monoclinic In₃Bi₃TeSe₅ in #8 was studied in MACE-MPA-0 (machine-learned potential), where its formation energy equals -0.35 eV per atom. Si_Pd[0] (11-fold site) in hexagonal SrPd₆Si₄ in #187 (33-atom cell, from the pure elements) was studied in BEEF-vdW (remark: doubtful: it includes the strain energy of another functional's geometry), where its formation energy equals 2.27 eV. Vac_Fe[0] in tetragonal Fe₂ZnAl in #139 (36-atom cell) was studied in r2SCAN meta-GGA, where its density of states within about 0.4 eV of the Fermi level equals 0.510 states/eV per atom, its spin polarisation near the Fermi level equals -35.96 %, its net spin moment of the cell equals 42.18 μB and its largest spin moment on one atom equals 2.767 μB. In_Mg in trigonal SrMgAu₂Ga₂ in #164 (1 in 9) was studied in r2SCAN meta-GGA, where its density of states within about 0.4 eV of the Fermi level equals 0.361 states/eV per atom. The (11-20) surface of SrCuO6I in P312 (10.3 Å film) was studied in HISS, where its largest spin moment on one atom equals 0.856 μB. Within DFT-LDA, P_O (3-fold site) in orthorhombic Zr₃GeO₈ in #42 (1 in 16) (remark: doubtful: it includes the strain energy of another functional's geometry) is found to have a substitution energy of 9.05 eV. Within MGGAC, Zn4SiGeO8 in I-4 is found to have a hole mass (harmonic mean over directions) of 2.881 m_e. Within EAM (force field), Mo4Pd7Pt in C2 is found to have a shear modulus (Hill average) of 24.87 GPa, a Young's modulus (Hill average) of 70.57 GPa, a highest zone-centre vibration of the computed cell of 200.8 cm⁻¹, an energy of mixing from MoPt2 and MoPd2 in the Immm structure of 7.888 meV/atom, a Poisson's ratio (Hill average) of 0.419 and a longitudinal speed of sound in a polycrystal of 3.903 km/s. Within rVV10, a 2D slab of monoclinic ordered MoSe₀.₅Te₁.₅ in #6 (1 layer) (remark: doubtful) is found to have a work function of 4.55 eV. Within DFT (PBEsol), tetragonal Sr₂CuGe₂O₇(100) surface in #113 (4.1 Å film) is found to have a net magnetic moment of 0.08 μB per atom. monoclinic Co₃Ni₈(100) surface in #12 (3.8 Å film) was studied in HSEsol, where its net magnetic moment equals 1.23 μB per atom. Within r²SCAN+rVV10, Vac_W[0] in 2H-WTe₂ (24-atom cell) is found to have a mean outward shift of the defect site's first shell of neighbours of -0.040 Å and a largest shift of a host atom of 0.335 Å. Vac_Se[0] (site 4 of 4) in trigonal Hf₃PtSe₈ in #164 (36-atom cell) was studied in HSE06+D3(BJ), where its calculated widest gap near the Fermi level equals 0.358 eV and its calculated gap between filled and empty levels equals 0.000 eV. tetragonal FeCo₄Al₅ in #123 was studied in DFT (PBEsol), where its elastic constant C13 equals 125.0 GPa, its elastic constant C33 equals 330.7 GPa, its elastic constant C44 equals 151.9 GPa, its largest spin moment on one atom equals 0.349 μB, its Poisson's ratio (Hill average) equals 0.232 and its longitudinal speed of sound in a polycrystal equals 7.597 km/s. Al_Pd (4-fold site) in trigonal Pd₂Si in #157 (1 in 18) was studied in GAM, where its density of states within about 0.4 eV of the Fermi level equals 0.208 states/eV per atom. Sr_Ba in tetragonal Ba₂Zn₃In₄Sn in #115 (10% Sr) was studied in rev-vdW-DF2, where its density of states within about 0.4 eV of the Fermi level equals 0.394 states/eV per atom.